orthorhombic AgSn5Sb4 [Fmmm], In_{Sn} defect (next to 1 Ag and 5 Sb), 1 in 15 by r2SCAN+D3(BJ)-ATM -> density of states within about 0.4 eV of the Fermi level 0.445 states/eV per atom
monoclinic BaGaP2O8 [C2/m] by r2SCAN (remark: doubtful: the average over energy may be far from the value at the Fermi level itself, and can even change the other way) -> density of states within about 0.4 eV of the Fermi level 0.679 states/eV per atom
orthorhombic Ba2Au3Ge [Pmm2], V_{Ba}^0 defect (next to 8 Au and 4 Ge), 24-atom cell by r2SCAN -> density of states within about 0.4 eV of the Fermi level 0.433 states/eV per atom
trigonal NiAuSnSb [P3m1], As_{Sn} defect, 1 in 9 by PBEsol -> density of states within about 0.4 eV of the Fermi level 0.449 states/eV per atom
tetragonal ZrPdAg [P4/nmm] by v2-sregTM -> density of states within about 0.4 eV of the Fermi level 0.633 states/eV per atom
orthorhombic CuTiZrS4 [Imma], V_{Ti}^0 defect, 28-atom cell by r2SCAN+D3(BJ)-ATM (remark: doubtful: the average over energy may be far from the value at the Fermi level itself, and can even change the other way) -> density of states within about 0.4 eV of the Fermi level 0.186 states/eV per atom
rhombohedral TaIr8Al27 [R3m], far pair by PBEsol -> density of states within about 0.4 eV of the Fermi level 0.207 states/eV per atom, interaction energy of the pair (negative for attraction) 0.072 eV
fcc iron, Pt_{Fe} defect, 1 in 27 by PBEsol+SOC -> density of states within about 0.4 eV of the Fermi level 1.256 states/eV per atom, net spin moment of the cell 68.9 μB, largest spin moment on one atom 2.636 μB, largest orbital moment on one atom, in size 0.079 μB